First-principles data

Crystal & Space group & Case & Method & Remark & Result \\
\hline
monoclinic Ba3Ca2SrTe6 & C2/m, monoclinic & n-type carriers & r2SCAN with spin–orbit coupling & - & Seebeck coefficient at 900 K and a carrier concentration of 1e+18 cm⁻³ -630 uV/K; Seebeck coefficient at 900 K and a carrier concentration of 1e+19 cm⁻³ -432 uV/K; Seebeck coefficient at 900 K and a carrier concentration of 1e+20 cm⁻³ -239 uV/K; Seebeck coefficient at 900 K and a carrier concentration of 1e+21 cm⁻³ -82 uV/K \\
MgGaRhO4 & Imma & electrons & HSE06 with spin–orbit coupling & - & Seebeck coefficient at 900 K and a carrier concentration of 1e+18 cm⁻³ -589 uV/K; Seebeck coefficient at 900 K and a carrier concentration of 1e+19 cm⁻³ -394 uV/K; Seebeck coefficient at 900 K and a carrier concentration of 1e+20 cm⁻³ -219 uV/K; Seebeck coefficient at 900 K and a carrier concentration of 1e+21 cm⁻³ -124 uV/K \\
TlSe-type thallium indium telluride & - & n-type carriers & r2SCAN with spin–orbit coupling & The undoped crystal's own electrons and holes change the coefficient by 10 μV/K or more up to 10¹⁹ per cm³ at 900 K, and the second set's often at heavier doping and lower temperature too. Those values hang on the gap, and on giving electrons and holes the same relaxation time. r2SCAN usually makes a gap too narrow. HSE06 gives these bands a gap of 0.84 eV & Seebeck coefficient at 900 K and a carrier concentration of 1e+18 cm⁻³ -333 uV/K; Seebeck coefficient at 900 K and a carrier concentration of 1e+19 cm⁻³ -420 uV/K; Seebeck coefficient at 900 K and a carrier concentration of 1e+20 cm⁻³ -245 uV/K; Seebeck coefficient at 900 K and a carrier concentration of 1e+21 cm⁻³ -93 uV/K \\
orthorhombic Ca2SiS4 (calcium thiosilicate) & Pnma, orthorhombic & free holes & r2SCAN with spin–orbit coupling & - & Seebeck coefficient at 900 K and a carrier concentration of 1e+18 cm⁻³ 737 uV/K; Seebeck coefficient at 900 K and a carrier concentration of 1e+19 cm⁻³ 539 uV/K; Seebeck coefficient at 900 K and a carrier concentration of 1e+20 cm⁻³ 342 uV/K; Seebeck coefficient at 900 K and a carrier concentration of 1e+21 cm⁻³ 157 uV/K \\
Ag2CO3 & P21/m & holes & r2SCAN with spin–orbit coupling & The undoped crystal's own electrons and holes change the coefficient by 10 μV/K or more up to 10¹⁸ per cm³ at 600 K and up to 10¹⁹ at 900 K, and the second set's often at heavier doping and lower temperature too. Those values hang on the gap, and on giving electrons and holes the same relaxation time. r2SCAN usually makes a gap too narrow. HSE06 gives these bands a gap of 1.87 eV & Seebeck coefficient at 900 K and a carrier concentration of 1e+18 cm⁻³ 76 uV/K; Seebeck coefficient at 900 K and a carrier concentration of 1e+19 cm⁻³ 513 uV/K; Seebeck coefficient at 900 K and a carrier concentration of 1e+20 cm⁻³ 362 uV/K; Seebeck coefficient at 900 K and a carrier concentration of 1e+21 cm⁻³ 168 uV/K \\
MgCdSn2As4 & I-4 & holes & r2SCAN with spin–orbit coupling & The undoped crystal's own electrons and holes change the coefficient by 10 μV/K or more up to 10¹⁸ per cm³ at 600 K and up to 10¹⁹ at 900 K, and the second set's often at heavier doping and lower temperature too. Those values, of which some even have their sign reversed, hang on the gap, and on giving electrons and holes the same relaxation time. r2SCAN usually makes a gap too narrow. HSE06 gives these bands a gap of 0.80 eV & Seebeck coefficient at 900 K and a carrier concentration of 1e+18 cm⁻³ -10 uV/K; Seebeck coefficient at 900 K and a carrier concentration of 1e+19 cm⁻³ 432 uV/K; Seebeck coefficient at 900 K and a carrier concentration of 1e+20 cm⁻³ 272 uV/K; Seebeck coefficient at 900 K and a carrier concentration of 1e+21 cm⁻³ 121 uV/K \\
FeAl3 & P42/mnm & electrons & r2SCAN with spin–orbit coupling & The undoped crystal's own electrons and holes change the coefficient by 10 μV/K or more up to 10¹⁸ per cm³ at 300 K, up to 10²⁰ at 600 K and up to 10²⁰ at 900 K, and the second set's often at heavier doping and lower temperature too. Those values, of which some even have their sign reversed, hang on the gap, and on giving electrons and holes the same relaxation time. HSE06 gives these bands a gap of 0.65 eV & Seebeck coefficient at 900 K and a carrier concentration of 1e+18 cm⁻³ 85 uV/K; Seebeck coefficient at 900 K and a carrier concentration of 1e+19 cm⁻³ 65 uV/K; Seebeck coefficient at 900 K and a carrier concentration of 1e+20 cm⁻³ -126 uV/K; Seebeck coefficient at 900 K and a carrier concentration of 1e+21 cm⁻³ -188 uV/K \\
Cs2NiF6 & Fm-3m & electrons & HSE06 with spin–orbit coupling & The electrons are so heavy that they may hop rather than move in bands, which the calculation assumes & Seebeck coefficient at 900 K and a carrier concentration of 1e+18 cm⁻³ -832 uV/K; Seebeck coefficient at 900 K and a carrier concentration of 1e+19 cm⁻³ -634 uV/K; Seebeck coefficient at 900 K and a carrier concentration of 1e+20 cm⁻³ -435 uV/K; Seebeck coefficient at 900 K and a carrier concentration of 1e+21 cm⁻³ -234 uV/K \\
Ag2CdSiTe2Se2 & C2 & electrons & HSE06 with spin–orbit coupling & - & Seebeck coefficient at 900 K and a carrier concentration of 1e+18 cm⁻³ -390 uV/K; Seebeck coefficient at 900 K and a carrier concentration of 1e+19 cm⁻³ -206 uV/K; Seebeck coefficient at 900 K and a carrier concentration of 1e+20 cm⁻³ -103 uV/K \\
triclinic Bi2Br7Cs & P-1, triclinic & n-type carriers & HSE06 with spin–orbit coupling & - & Seebeck coefficient at 900 K and a carrier concentration of 1e+18 cm⁻³ -719 uV/K; Seebeck coefficient at 900 K and a carrier concentration of 1e+19 cm⁻³ -521 uV/K; Seebeck coefficient at 900 K and a carrier concentration of 1e+20 cm⁻³ -321 uV/K; Seebeck coefficient at 900 K and a carrier concentration of 1e+21 cm⁻³ -107 uV/K \\
tetragonal Bi2BrO4Y & P4/mmm, tetragonal & n-type carriers & HSE06 with spin–orbit coupling & - & Seebeck coefficient at 900 K and a carrier concentration of 1e+18 cm⁻³ -487 uV/K; Seebeck coefficient at 900 K and a carrier concentration of 1e+19 cm⁻³ -292 uV/K; Seebeck coefficient at 900 K and a carrier concentration of 1e+20 cm⁻³ -122 uV/K \\
monoclinic AsBaSe2 & C2, monoclinic & n-type carriers & r2SCAN with spin–orbit coupling & - & Seebeck coefficient at 900 K and a carrier concentration of 1e+18 cm⁻³ -620 uV/K; Seebeck coefficient at 900 K and a carrier concentration of 1e+19 cm⁻³ -423 uV/K; Seebeck coefficient at 900 K and a carrier concentration of 1e+20 cm⁻³ -234 uV/K; Seebeck coefficient at 900 K and a carrier concentration of 1e+21 cm⁻³ -84 uV/K \\
cubic Mg5Pd10Si16 & F-43m, cubic & n-type carriers & HSE06 with spin–orbit coupling & - & Seebeck coefficient at 900 K and a carrier concentration of 1e+18 cm⁻³ -47 uV/K; Seebeck coefficient at 900 K and a carrier concentration of 1e+19 cm⁻³ -47 uV/K; Seebeck coefficient at 900 K and a carrier concentration of 1e+20 cm⁻³ -48 uV/K; Seebeck coefficient at 900 K and a carrier concentration of 1e+21 cm⁻³ -43 uV/K \\
trigonal K2SO3 (dipotassium sulfite) & P-3m1, trigonal & free holes & HSE06 with spin–orbit coupling & The holes are so heavy that they may hop rather than move in bands, which the calculation assumes & Seebeck coefficient at 900 K and a carrier concentration of 1e+18 cm⁻³ 849 uV/K; Seebeck coefficient at 900 K and a carrier concentration of 1e+19 cm⁻³ 651 uV/K; Seebeck coefficient at 900 K and a carrier concentration of 1e+20 cm⁻³ 452 uV/K; Seebeck coefficient at 900 K and a carrier concentration of 1e+21 cm⁻³ 254 uV/K \\
monoclinic InO8P2Ta & C2/m, monoclinic & free holes & r2SCAN with spin–orbit coupling & - & Seebeck coefficient at 900 K and a carrier concentration of 1e+18 cm⁻³ 806 uV/K; Seebeck coefficient at 900 K and a carrier concentration of 1e+19 cm⁻³ 608 uV/K; Seebeck coefficient at 900 K and a carrier concentration of 1e+20 cm⁻³ 409 uV/K; Seebeck coefficient at 900 K and a carrier concentration of 1e+21 cm⁻³ 207 uV/K \\
rhombohedral AlSiTe & R-3m, rhombohedral & free holes & r2SCAN with spin–orbit coupling & The undoped crystal's own electrons and holes change the coefficient by 10 μV/K or more up to 10¹⁸ per cm³ at 900 K, and the second set's often at heavier doping and lower temperature too. Those values hang on the gap, and on giving electrons and holes the same relaxation time. r2SCAN usually makes a gap too narrow. HSE06 gives these bands a gap of 1.44 eV & Seebeck coefficient at 900 K and a carrier concentration of 1e+18 cm⁻³ 542 uV/K; Seebeck coefficient at 900 K and a carrier concentration of 1e+19 cm⁻³ 358 uV/K; Seebeck coefficient at 900 K and a carrier concentration of 1e+20 cm⁻³ 173 uV/K \\
orthorhombic Ag2S3 & Fdd2, orthorhombic & n-type carriers & r2SCAN with spin–orbit coupling & The undoped crystal's own electrons and holes change the coefficient by 10 μV/K or more up to 10¹⁸ per cm³ at 900 K, and the second set's often at heavier doping and lower temperature too. Those values hang on the gap, and on giving electrons and holes the same relaxation time. r2SCAN usually makes a gap too narrow. HSE06 gives these bands a gap of 1.71 eV & Seebeck coefficient at 900 K and a carrier concentration of 1e+18 cm⁻³ -574 uV/K; Seebeck coefficient at 900 K and a carrier concentration of 1e+19 cm⁻³ -516 uV/K; Seebeck coefficient at 900 K and a carrier concentration of 1e+20 cm⁻³ -323 uV/K; Seebeck coefficient at 900 K and a carrier concentration of 1e+21 cm⁻³ -149 uV/K \\
Zn2TeSe & Cm & electrons & HSE06 with spin–orbit coupling & - & Seebeck coefficient at 900 K and a carrier concentration of 1e+18 cm⁻³ -384 uV/K; Seebeck coefficient at 900 K and a carrier concentration of 1e+19 cm⁻³ -198 uV/K; Seebeck coefficient at 900 K and a carrier concentration of 1e+20 cm⁻³ -85 uV/K \\
monoclinic AgGaSTe & Cc, monoclinic & n-type carriers & HSE06 with spin–orbit coupling & - & Seebeck coefficient at 900 K and a carrier concentration of 1e+18 cm⁻³ -398 uV/K; Seebeck coefficient at 900 K and a carrier concentration of 1e+19 cm⁻³ -210 uV/K; Seebeck coefficient at 900 K and a carrier concentration of 1e+20 cm⁻³ -78 uV/K \\
hexagonal Al5C3N & P6_3mc, hexagonal & n-type carriers & r2SCAN with spin–orbit coupling & The undoped crystal's own electrons and holes change the coefficient by 10 μV/K or more up to 10¹⁸ per cm³ at 900 K, and the second set's often at heavier doping and lower temperature too. Those values hang on the gap, and on giving electrons and holes the same relaxation time. r2SCAN usually makes a gap too narrow. HSE06 gives these bands a gap of 1.62 eV & Seebeck coefficient at 900 K and a carrier concentration of 1e+18 cm⁻³ -616 uV/K; Seebeck coefficient at 900 K and a carrier concentration of 1e+19 cm⁻³ -433 uV/K; Seebeck coefficient at 900 K and a carrier concentration of 1e+20 cm⁻³ -241 uV/K; Seebeck coefficient at 900 K and a carrier concentration of 1e+21 cm⁻³ -74 uV/K \\
LaCuMgSe3 & P21/m & electrons & r2SCAN with spin–orbit coupling & The undoped crystal's own electrons and holes change the coefficient by 10 μV/K or more up to 10¹⁸ per cm³ at 900 K, and the second set's often at heavier doping and lower temperature too. Those values hang on the gap, and on giving electrons and holes the same relaxation time. r2SCAN usually makes a gap too narrow. HSE06 gives these bands a gap of 1.49 eV & Seebeck coefficient at 900 K and a carrier concentration of 1e+18 cm⁻³ -528 uV/K; Seebeck coefficient at 900 K and a carrier concentration of 1e+19 cm⁻³ -374 uV/K; Seebeck coefficient at 900 K and a carrier concentration of 1e+20 cm⁻³ -188 uV/K; Seebeck coefficient at 900 K and a carrier concentration of 1e+21 cm⁻³ -68 uV/K \\
monoclinic Ga2O7Si2 & P2_1/c, monoclinic & n-type carriers & r2SCAN with spin–orbit coupling & - & Seebeck coefficient at 900 K and a carrier concentration of 1e+18 cm⁻³ -521 uV/K; Seebeck coefficient at 900 K and a carrier concentration of 1e+19 cm⁻³ -325 uV/K; Seebeck coefficient at 900 K and a carrier concentration of 1e+20 cm⁻³ -146 uV/K \\
trigonal AlSe3Si & P-31m, trigonal & n-type carriers & HSE06 with spin–orbit coupling & - & Seebeck coefficient at 900 K and a carrier concentration of 1e+18 cm⁻³ -498 uV/K; Seebeck coefficient at 900 K and a carrier concentration of 1e+19 cm⁻³ -314 uV/K; Seebeck coefficient at 900 K and a carrier concentration of 1e+20 cm⁻³ -200 uV/K; Seebeck coefficient at 900 K and a carrier concentration of 1e+21 cm⁻³ -128 uV/K \\
hexagonal LaF3 (lanthanum(III) fluoride) & P6_3/mmc, hexagonal & free holes & r2SCAN with spin–orbit coupling & - & Seebeck coefficient at 900 K and a carrier concentration of 1e+18 cm⁻³ 773 uV/K; Seebeck coefficient at 900 K and a carrier concentration of 1e+19 cm⁻³ 574 uV/K; Seebeck coefficient at 900 K and a carrier concentration of 1e+20 cm⁻³ 377 uV/K; Seebeck coefficient at 900 K and a carrier concentration of 1e+21 cm⁻³ 191 uV/K \\
monoclinic ClInO3Te & P2_1/c, monoclinic & free holes & HSE06 with spin–orbit coupling & - & Seebeck coefficient at 900 K and a carrier concentration of 1e+18 cm⁻³ 812 uV/K; Seebeck coefficient at 900 K and a carrier concentration of 1e+19 cm⁻³ 614 uV/K; Seebeck coefficient at 900 K and a carrier concentration of 1e+20 cm⁻³ 416 uV/K; Seebeck coefficient at 900 K and a carrier concentration of 1e+21 cm⁻³ 224 uV/K \\
thortveitite-type indium pyrosilicate & - & n-type carriers & r2SCAN with spin–orbit coupling & - & Seebeck coefficient at 900 K and a carrier concentration of 1e+18 cm⁻³ -514 uV/K; Seebeck coefficient at 900 K and a carrier concentration of 1e+19 cm⁻³ -318 uV/K; Seebeck coefficient at 900 K and a carrier concentration of 1e+20 cm⁻³ -140 uV/K \\
monoclinic Sc2SnTe4 & C2/m, monoclinic & free holes & HSE06 with spin–orbit coupling & - & Seebeck coefficient at 900 K and a carrier concentration of 1e+18 cm⁻³ -46 uV/K; Seebeck coefficient at 900 K and a carrier concentration of 1e+19 cm⁻³ 59 uV/K; Seebeck coefficient at 900 K and a carrier concentration of 1e+20 cm⁻³ 159 uV/K \\
wurtzite ZnO & P63mc & electrons & r2SCAN with spin–orbit coupling & - & Seebeck coefficient at 900 K and a carrier concentration of 1e+18 cm⁻³ -434 uV/K; Seebeck coefficient at 900 K and a carrier concentration of 1e+19 cm⁻³ -243 uV/K; Seebeck coefficient at 900 K and a carrier concentration of 1e+20 cm⁻³ -93 uV/K \\
monoclinic F6GeZr & P2/c, monoclinic & n-type carriers & HSE06 with spin–orbit coupling & - & Seebeck coefficient at 900 K and a carrier concentration of 1e+18 cm⁻³ -807 uV/K; Seebeck coefficient at 900 K and a carrier concentration of 1e+19 cm⁻³ -609 uV/K; Seebeck coefficient at 900 K and a carrier concentration of 1e+20 cm⁻³ -410 uV/K; Seebeck coefficient at 900 K and a carrier concentration of 1e+21 cm⁻³ -212 uV/K \\
double perovskite Ba2HoO6Sb & - & free holes & HSE & - & Seebeck coefficient at 900 K and a carrier concentration of 1e+18 cm⁻³ 845 uV/K; Seebeck coefficient at 900 K and a carrier concentration of 1e+19 cm⁻³ 647 uV/K; Seebeck coefficient at 900 K and a carrier concentration of 1e+20 cm⁻³ 449 uV/K; Seebeck coefficient at 900 K and a carrier concentration of 1e+21 cm⁻³ 250 uV/K \\
defect chalcopyrite ZnGa2Te4 & I-4 & electrons & HSE06 with spin–orbit coupling & - & Seebeck coefficient at 900 K and a carrier concentration of 1e+18 cm⁻³ -640 uV/K; Seebeck coefficient at 900 K and a carrier concentration of 1e+19 cm⁻³ -443 uV/K; Seebeck coefficient at 900 K and a carrier concentration of 1e+20 cm⁻³ -257 uV/K; Seebeck coefficient at 900 K and a carrier concentration of 1e+21 cm⁻³ -111 uV/K \\
rhombohedral Ca3V2O8 (tricalcium divanadate) & R-3m, rhombohedral & n-type carriers & HSE06 with spin–orbit coupling & - & Seebeck coefficient at 900 K and a carrier concentration of 1e+18 cm⁻³ -803 uV/K; Seebeck coefficient at 900 K and a carrier concentration of 1e+19 cm⁻³ -604 uV/K; Seebeck coefficient at 900 K and a carrier concentration of 1e+20 cm⁻³ -406 uV/K; Seebeck coefficient at 900 K and a carrier concentration of 1e+21 cm⁻³ -210 uV/K \\